Simulation summary

Crystal	Symmetry	System	Theory	Remark	Result
V3Te4	C2/m	-	DFT-PBEsol	-	shortest distance from Te to its first shell of neighbours 2.597 Å; longest distance from Te to its first shell of neighbours 2.872 Å
Cd5Hg3Se6Te2	R3m	+0.75% uniaxial strain along [1-100]	DFT-r2SCAN	doubtful: the k-mesh, or the interpolation on it, may be too coarse	shortest distance from Te to its first shell of neighbours 2.786 Å
CdMnTe2	Cm	-	DFT-r2SCAN	-	shortest distance from Te to its first shell of neighbours 2.737 Å; longest distance from Te to its first shell of neighbours 2.841 Å
Mo3ReSe4Te4	Pm	-	r²SCAN+rVV10	-	shortest distance from Te to its first shell of neighbours 2.706 Å; longest distance from Te to its first shell of neighbours 2.761 Å